First-principles data

Within DFT (r2SCAN), MgBeSi$_{2}$As$_{4}$ (I$\bar{4}$, no. 82) (temperature: 300) is found to have a lattice thermal conductivity in its best direction at 300 K by the Boltzmann equation in r2SCAN of 31.18 W/(m K), a mean lattice thermal conductivity with one isotope of each element at 300 K by the Boltzmann equation in r2SCAN of 30.91 W/(m K), a share of the heat-carrying phonons' scattering that is by four-phonon collisions at 300 K by the Boltzmann equation in r2SCAN of 9.6 %, a free path beyond which half of the heat is carried at 300 K by the Boltzmann equation in r2SCAN of 195.1 nm, a lattice thermal conductivity along a at 300 K by the Boltzmann equation in r2SCAN of 31.18 W/(m K) and a lattice thermal conductivity along b at 300 K by the Boltzmann equation in r2SCAN of 31.18 W/(m K).
MnGeO$_{4}$ (Cmmm, no. 65) (temperature: 300) was studied in DFT (r2SCAN) (remark: without scattering by spins), where its lattice thermal conductivity in its best direction at 300 K by the Boltzmann equation in r2SCAN equals 65.44 W/(m K), its mean lattice thermal conductivity with one isotope of each element at 300 K by the Boltzmann equation in r2SCAN equals 46.86 W/(m K), its lattice thermal conductivity along a at 300 K by the Boltzmann equation in r2SCAN equals 39.41 W/(m K), its lattice thermal conductivity along b at 300 K by the Boltzmann equation in r2SCAN equals 31.10 W/(m K) and its lattice thermal conductivity along c at 300 K by the Boltzmann equation in r2SCAN equals 65.44 W/(m K).
LaFe3IrSb12 (R-3) (temperature: 300) was studied in DFT (r2SCAN), where its lattice thermal conductivity in its best direction at 300 K by the Boltzmann equation in r2SCAN equals 3.36 W/(m K), its mean lattice thermal conductivity with one isotope of each element at 300 K by the Boltzmann equation in r2SCAN equals 3.20 W/(m K), its share of the heat-carrying phonons' scattering that is by four-phonon collisions at 300 K by the Boltzmann equation in r2SCAN equals 10.2 %, its free path beyond which half of the heat is carried at 300 K by the Boltzmann equation in r2SCAN equals 44.1 nm, its lattice thermal conductivity along a at 300 K by the Boltzmann equation in r2SCAN equals 3.09 W/(m K) and its lattice thermal conductivity along b at 300 K by the Boltzmann equation in r2SCAN equals 3.09 W/(m K).
Within DFT (r2SCAN), AlAsO$_{4}$ (I4$_{1}$md, no. 109) (temperature: 300, grain: 20) is found to have a lattice thermal conductivity in its best direction at 300 K by the Boltzmann equation in r2SCAN of 31.32 W/(m K), a mean lattice thermal conductivity with one isotope of each element at 300 K by the Boltzmann equation in r2SCAN of 28.07 W/(m K), a share of the heat-carrying phonons' scattering that is by four-phonon collisions at 300 K by the Boltzmann equation in r2SCAN of 2.4 %, a free path beyond which half of the heat is carried at 300 K by the Boltzmann equation in r2SCAN of 78.2 nm, a lattice thermal conductivity along a at 300 K by the Boltzmann equation in r2SCAN of 26.40 W/(m K) and a lattice thermal conductivity along b at 300 K by the Boltzmann equation in r2SCAN of 26.40 W/(m K).
SnGeTe2 (R3m) was studied in r2SCAN+rVV10, where its lattice thermal conductivity in its best direction at 300 K by the Boltzmann equation in r2SCAN equals 4.99 W/(m K).
RbAgCdTe$_{2}$ (Pnma, no. 62) (temperature: 300) was studied in r2SCAN+rVV10, where its lattice thermal conductivity in its best direction at 300 K by the Boltzmann equation in r2SCAN equals 0.60 W/(m K), its mean lattice thermal conductivity with one isotope of each element at 300 K by the Boltzmann equation in r2SCAN equals 0.53 W/(m K), its share of the heat-carrying phonons' scattering that is by four-phonon collisions at 300 K by the Boltzmann equation in r2SCAN equals 12.8 %, its free path beyond which half of the heat is carried at 300 K by the Boltzmann equation in r2SCAN equals 16.8 nm, its lattice thermal conductivity along a at 300 K by the Boltzmann equation in r2SCAN equals 0.45 W/(m K) and its lattice thermal conductivity along b at 300 K by the Boltzmann equation in r2SCAN equals 0.60 W/(m K).
HgTaO$_{3}$ (P$\bar{4}$n2, no. 118) was studied in DFT (r2SCAN), where its lattice thermal conductivity in its best direction at 300 K by the Boltzmann equation in r2SCAN equals 2.11 W/(m K).
gamma-LiBO$_{2}$ (temperature: 300) was studied in DFT (r2SCAN), where its lattice thermal conductivity in its best direction at 300 K by the Boltzmann equation in r2SCAN equals 37.82 W/(m K), its mean lattice thermal conductivity with one isotope of each element at 300 K by the Boltzmann equation in r2SCAN equals 36.46 W/(m K), its share of the heat-carrying phonons' scattering that is by four-phonon collisions at 300 K by the Boltzmann equation in r2SCAN equals 4.0 %, its free path beyond which half of the heat is carried at 300 K by the Boltzmann equation in r2SCAN equals 72.1 nm, its lattice thermal conductivity along a at 300 K by the Boltzmann equation in r2SCAN equals 33.99 W/(m K) and its lattice thermal conductivity along b at 300 K by the Boltzmann equation in r2SCAN equals 33.99 W/(m K).
Within DFT (r2SCAN), Pd$_{2}$SeI$_{2}$ (P4$_{1}$2$_{1}$2, no. 92) (temperature: 300) is found to have a lattice thermal conductivity in its best direction at 300 K by the Boltzmann equation in r2SCAN of 0.72 W/(m K), a mean lattice thermal conductivity with one isotope of each element at 300 K by the Boltzmann equation in r2SCAN of 0.68 W/(m K), a share of the heat-carrying phonons' scattering that is by four-phonon collisions at 300 K by the Boltzmann equation in r2SCAN of 31.7 %, a free path beyond which half of the heat is carried at 300 K by the Boltzmann equation in r2SCAN of 3.6 nm, a lattice thermal conductivity along a at 300 K by the Boltzmann equation in r2SCAN of 0.63 W/(m K) and a lattice thermal conductivity along b at 300 K by the Boltzmann equation in r2SCAN of 0.63 W/(m K).
Within r2SCAN+rVV10, HfSnSe$_{3}$ (Pnma, no. 62) (temperature: 300) is found to have a lattice thermal conductivity in its best direction at 300 K by the Boltzmann equation in r2SCAN of 3.88 W/(m K), a mean lattice thermal conductivity with one isotope of each element at 300 K by the Boltzmann equation in r2SCAN of 1.78 W/(m K), a share of the heat-carrying phonons' scattering that is by four-phonon collisions at 300 K by the Boltzmann equation in r2SCAN of 13.0 %, a free path beyond which half of the heat is carried at 300 K by the Boltzmann equation in r2SCAN of 27.6 nm, a lattice thermal conductivity along a at 300 K by the Boltzmann equation in r2SCAN of 0.81 W/(m K) and a lattice thermal conductivity along b at 300 K by the Boltzmann equation in r2SCAN of 3.88 W/(m K).
Lu$_{2}$O$_{2}$Se (P$\bar{3}$m1, no. 164) (temperature: 300) was studied in r2SCAN+rVV10, where its lattice thermal conductivity in its best direction at 300 K by the Boltzmann equation in r2SCAN equals 18.34 W/(m K), its mean lattice thermal conductivity with one isotope of each element at 300 K by the Boltzmann equation in r2SCAN equals 16.39 W/(m K), its share of the heat-carrying phonons' scattering that is by four-phonon collisions at 300 K by the Boltzmann equation in r2SCAN equals 6.1 %, its free path beyond which half of the heat is carried at 300 K by the Boltzmann equation in r2SCAN equals 42.7 nm, its lattice thermal conductivity along a at 300 K by the Boltzmann equation in r2SCAN equals 18.34 W/(m K) and its lattice thermal conductivity along b at 300 K by the Boltzmann equation in r2SCAN equals 18.34 W/(m K).
Within DFT (r2SCAN), BaZn$_{2}$N$_{2}$ (I4$_{1}$/amd, no. 141) (temperature: 300) is found to have a lattice thermal conductivity in its best direction at 300 K by the Boltzmann equation in r2SCAN of 4.73 W/(m K), a mean lattice thermal conductivity with one isotope of each element at 300 K by the Boltzmann equation in r2SCAN of 3.99 W/(m K), a share of the heat-carrying phonons' scattering that is by four-phonon collisions at 300 K by the Boltzmann equation in r2SCAN of 14.3 %, a free path beyond which half of the heat is carried at 300 K by the Boltzmann equation in r2SCAN of 13.6 nm, a lattice thermal conductivity along a at 300 K by the Boltzmann equation in r2SCAN of 4.73 W/(m K) and a lattice thermal conductivity along b at 300 K by the Boltzmann equation in r2SCAN of 4.73 W/(m K).
Within DFT (r2SCAN), MgPtF$_{6}$ (R$\bar{3}$, no. 148) is found to have a lattice thermal conductivity in its best direction at 300 K by the Boltzmann equation in r2SCAN of 12.67 W/(m K).
Within r2SCAN+rVV10, Ba$_{2}$Pr$_{3}$As$_{4}$Br (R$\bar{3}$m, no. 166) (temperature: 300) (remark: without scattering by electrons) is found to have a lattice thermal conductivity in its best direction at 300 K by the Boltzmann equation in r2SCAN of 4.51 W/(m K), a mean lattice thermal conductivity with one isotope of each element at 300 K by the Boltzmann equation in r2SCAN of 3.79 W/(m K), a lattice thermal conductivity along a at 300 K by the Boltzmann equation in r2SCAN of 4.51 W/(m K), a lattice thermal conductivity along b at 300 K by the Boltzmann equation in r2SCAN of 4.51 W/(m K) and a lattice thermal conductivity along c at 300 K by the Boltzmann equation in r2SCAN of 2.27 W/(m K).
Within DFT (r2SCAN), P$_{2}$O$_{5}$ (P4$_{1}$2$_{1}$2, no. 92) (temperature: 300, grain: 20) is found to have a lattice thermal conductivity in its best direction at 300 K by the Boltzmann equation in r2SCAN of 26.42 W/(m K), a mean lattice thermal conductivity with one isotope of each element at 300 K by the Boltzmann equation in r2SCAN of 14.66 W/(m K), a share of the heat-carrying phonons' scattering that is by four-phonon collisions at 300 K by the Boltzmann equation in r2SCAN of 5.7 %, a free path beyond which half of the heat is carried at 300 K by the Boltzmann equation in r2SCAN of 33.9 nm, a lattice thermal conductivity along a at 300 K by the Boltzmann equation in r2SCAN of 8.70 W/(m K) and a lattice thermal conductivity along b at 300 K by the Boltzmann equation in r2SCAN of 8.70 W/(m K).
Within DFT (r2SCAN), ordered Mg$_{2.5}$Zn$_{0.5}$Sb$_{2}$ (I2$_{1}$2$_{1}$2$_{1}$, no. 24) is found to have a lattice thermal conductivity in its best direction at 300 K by the Boltzmann equation in r2SCAN of 1.82 W/(m K).
BaIn4Se7 (Pc) (temperature: 300) was studied in DFT (r2SCAN), where its lattice thermal conductivity in its best direction at 300 K by the Boltzmann equation in r2SCAN equals 0.40 W/(m K), its mean lattice thermal conductivity with one isotope of each element at 300 K by the Boltzmann equation in r2SCAN equals 0.35 W/(m K), its share of the heat-carrying phonons' scattering that is by four-phonon collisions at 300 K by the Boltzmann equation in r2SCAN equals 16.4 %, its free path beyond which half of the heat is carried at 300 K by the Boltzmann equation in r2SCAN equals 10.6 nm, its lattice thermal conductivity along a at 300 K by the Boltzmann equation in r2SCAN equals 0.40 W/(m K) and its lattice thermal conductivity along b at 300 K by the Boltzmann equation in r2SCAN equals 0.32 W/(m K).
Within r2SCAN+rVV10, GaGeAs (P3m1, no. 156) (temperature: 300) is found to have a lattice thermal conductivity in its best direction at 300 K by the Boltzmann equation in r2SCAN of 41.43 W/(m K), a mean lattice thermal conductivity with one isotope of each element at 300 K by the Boltzmann equation in r2SCAN of 42.33 W/(m K), a share of the heat-carrying phonons' scattering that is by four-phonon collisions at 300 K by the Boltzmann equation in r2SCAN of 9.5 %, a free path beyond which half of the heat is carried at 300 K by the Boltzmann equation in r2SCAN of 202.5 nm, a lattice thermal conductivity along a at 300 K by the Boltzmann equation in r2SCAN of 41.43 W/(m K) and a lattice thermal conductivity along b at 300 K by the Boltzmann equation in r2SCAN of 41.43 W/(m K).
Within DFT (r2SCAN), CsHgGaTe$_{3}$ (C2/c, no. 15) (temperature: 300) is found to have a lattice thermal conductivity in its best direction at 300 K by the Boltzmann equation in r2SCAN of 0.35 W/(m K), a mean lattice thermal conductivity with one isotope of each element at 300 K by the Boltzmann equation in r2SCAN of 0.28 W/(m K), a share of the heat-carrying phonons' scattering that is by four-phonon collisions at 300 K by the Boltzmann equation in r2SCAN of 22.6 %, a free path beyond which half of the heat is carried at 300 K by the Boltzmann equation in r2SCAN of 4.2 nm, a lattice thermal conductivity along a at 300 K by the Boltzmann equation in r2SCAN of 0.34 W/(m K) and a lattice thermal conductivity along b at 300 K by the Boltzmann equation in r2SCAN of 0.35 W/(m K).
MgS (F$\bar{4}$3m, no. 216) (temperature: 300) was studied in DFT (r2SCAN), where its lattice thermal conductivity in its best direction at 300 K by the Boltzmann equation in r2SCAN equals 43.22 W/(m K), its mean lattice thermal conductivity with one isotope of each element at 300 K by the Boltzmann equation in r2SCAN equals 45.88 W/(m K), its share of the heat-carrying phonons' scattering that is by four-phonon collisions at 300 K by the Boltzmann equation in r2SCAN equals 11.9 %, its free path beyond which half of the heat is carried at 300 K by the Boltzmann equation in r2SCAN equals 65.6 nm, its lattice thermal conductivity along a at 300 K by the Boltzmann equation in r2SCAN equals 43.22 W/(m K) and its lattice thermal conductivity along b at 300 K by the Boltzmann equation in r2SCAN equals 43.22 W/(m K).
K$_{5}$SnP$_{3}$ (P2$_{1}$/c, no. 14) (temperature: 300) was studied in r2SCAN+rVV10, where its lattice thermal conductivity in its best direction at 300 K by the Boltzmann equation in r2SCAN equals 0.73 W/(m K), its mean lattice thermal conductivity with one isotope of each element at 300 K by the Boltzmann equation in r2SCAN equals 0.63 W/(m K), its share of the heat-carrying phonons' scattering that is by four-phonon collisions at 300 K by the Boltzmann equation in r2SCAN equals 12.4 %, its free path beyond which half of the heat is carried at 300 K by the Boltzmann equation in r2SCAN equals 13.1 nm, its lattice thermal conductivity along a at 300 K by the Boltzmann equation in r2SCAN equals 0.71 W/(m K) and its lattice thermal conductivity along b at 300 K by the Boltzmann equation in r2SCAN equals 0.53 W/(m K).
Within r2SCAN+rVV10, HgIn4P4S (R3m) is found to have a lattice thermal conductivity in its best direction at 300 K by the Boltzmann equation in r2SCAN of 6.45 W/(m K).
BaZr2CoNiBiSb2 (P3m1) (temperature: 300) was studied in DFT (r2SCAN), where its lattice thermal conductivity in its best direction at 300 K by the Boltzmann equation in r2SCAN equals 5.29 W/(m K), its mean lattice thermal conductivity with one isotope of each element at 300 K by the Boltzmann equation in r2SCAN equals 4.74 W/(m K), its share of the heat-carrying phonons' scattering that is by four-phonon collisions at 300 K by the Boltzmann equation in r2SCAN equals 4.0 %, its free path beyond which half of the heat is carried at 300 K by the Boltzmann equation in r2SCAN equals 35.3 nm, its lattice thermal conductivity along a at 300 K by the Boltzmann equation in r2SCAN equals 5.29 W/(m K) and its lattice thermal conductivity along b at 300 K by the Boltzmann equation in r2SCAN equals 5.29 W/(m K).
Within DFT (r2SCAN), Sc2WO6 (P42/mnm) is found to have a lattice thermal conductivity in its best direction at 300 K by the Boltzmann equation in r2SCAN of 10.46 W/(m K).
Within DFT (r2SCAN), B4 ZnO is found to have a lattice thermal conductivity in its best direction at 300 K by the Boltzmann equation in r2SCAN of 52.90 W/(m K).
CsRbCd$_{2}$Al$_{2}$Te$_{6}$ (C2/c, no. 15) (temperature: 300) was studied in DFT (r2SCAN), where its lattice thermal conductivity in its best direction at 300 K by the Boltzmann equation in r2SCAN equals 0.40 W/(m K), its mean lattice thermal conductivity with one isotope of each element at 300 K by the Boltzmann equation in r2SCAN equals 0.31 W/(m K), its share of the heat-carrying phonons' scattering that is by four-phonon collisions at 300 K by the Boltzmann equation in r2SCAN equals 26.1 %, its free path beyond which half of the heat is carried at 300 K by the Boltzmann equation in r2SCAN equals 2.2 nm, its lattice thermal conductivity along a at 300 K by the Boltzmann equation in r2SCAN equals 0.40 W/(m K) and its lattice thermal conductivity along b at 300 K by the Boltzmann equation in r2SCAN equals 0.37 W/(m K).
Within r2SCAN+rVV10, AlSb (F$\bar{4}$3m, no. 216) is found to have a lattice thermal conductivity in its best direction at 300 K by the Boltzmann equation in r2SCAN of 56.30 W/(m K).
Ga2Te5 (I4/m) (temperature: 300) was studied in r2SCAN+rVV10, where its lattice thermal conductivity in its best direction at 300 K by the Boltzmann equation in r2SCAN equals 4.23 W/(m K), its mean lattice thermal conductivity with one isotope of each element at 300 K by the Boltzmann equation in r2SCAN equals 3.16 W/(m K), its share of the heat-carrying phonons' scattering that is by four-phonon collisions at 300 K by the Boltzmann equation in r2SCAN equals 7.4 %, its free path beyond which half of the heat is carried at 300 K by the Boltzmann equation in r2SCAN equals 55.1 nm, its lattice thermal conductivity along a at 300 K by the Boltzmann equation in r2SCAN equals 2.54 W/(m K) and its lattice thermal conductivity along b at 300 K by the Boltzmann equation in r2SCAN equals 2.54 W/(m K).
Na6Bi2Mg2HgCdO12 (P2) (temperature: 300) was studied in DFT (r2SCAN), where its lattice thermal conductivity in its best direction at 300 K by the Boltzmann equation in r2SCAN equals 2.79 W/(m K), its mean lattice thermal conductivity with one isotope of each element at 300 K by the Boltzmann equation in r2SCAN equals 2.50 W/(m K), its share of the heat-carrying phonons' scattering that is by four-phonon collisions at 300 K by the Boltzmann equation in r2SCAN equals 6.1 %, its free path beyond which half of the heat is carried at 300 K by the Boltzmann equation in r2SCAN equals 24.8 nm, its lattice thermal conductivity along a at 300 K by the Boltzmann equation in r2SCAN equals 2.78 W/(m K) and its lattice thermal conductivity along b at 300 K by the Boltzmann equation in r2SCAN equals 2.70 W/(m K).
Within DFT (r2SCAN), zinc-blende CdSe (F-43m) (temperature: 300, grain: 50) is found to have a lattice thermal conductivity in its best direction at 300 K by the Boltzmann equation in r2SCAN of 8.25 W/(m K), a mean lattice thermal conductivity with one isotope of each element at 300 K by the Boltzmann equation in r2SCAN of 8.51 W/(m K), a share of the heat-carrying phonons' scattering that is by four-phonon collisions at 300 K by the Boltzmann equation in r2SCAN of 37.0 %, a free path beyond which half of the heat is carried at 300 K by the Boltzmann equation in r2SCAN of 193.5 nm, a lattice thermal conductivity along a at 300 K by the Boltzmann equation in r2SCAN of 8.25 W/(m K) and a lattice thermal conductivity along b at 300 K by the Boltzmann equation in r2SCAN of 8.25 W/(m K). In experiments on CdSe (hexagonal, point group 6mm, P63mc), the thermal conductivity is 6.2 W/(m K) (single crystal, in the basal plane, 293 K).
Within DFT (r2SCAN), trigonal AlGaSi₂As₂ (P3m1) (temperature: 300) is found to have a lattice thermal conductivity in its best direction at 300 K by the Boltzmann equation in r2SCAN of 52.11 W/(m K), a mean lattice thermal conductivity with one isotope of each element at 300 K by the Boltzmann equation in r2SCAN of 47.25 W/(m K), a share of the heat-carrying phonons' scattering that is by four-phonon collisions at 300 K by the Boltzmann equation in r2SCAN of 8.9 %, a free path beyond which half of the heat is carried at 300 K by the Boltzmann equation in r2SCAN of 185.5 nm, a lattice thermal conductivity along a at 300 K by the Boltzmann equation in r2SCAN of 52.11 W/(m K) and a lattice thermal conductivity along b at 300 K by the Boltzmann equation in r2SCAN of 52.11 W/(m K).
Within DFT (r2SCAN), HgAs$_{2}$ (Pna2$_{1}$, no. 33) (temperature: 300) is found to have a lattice thermal conductivity in its best direction at 300 K by the Boltzmann equation in r2SCAN of 0.97 W/(m K), a mean lattice thermal conductivity with one isotope of each element at 300 K by the Boltzmann equation in r2SCAN of 0.80 W/(m K), a share of the heat-carrying phonons' scattering that is by four-phonon collisions at 300 K by the Boltzmann equation in r2SCAN of 23.0 %, a free path beyond which half of the heat is carried at 300 K by the Boltzmann equation in r2SCAN of 53.2 nm, a lattice thermal conductivity along a at 300 K by the Boltzmann equation in r2SCAN of 0.84 W/(m K) and a lattice thermal conductivity along b at 300 K by the Boltzmann equation in r2SCAN of 0.60 W/(m K).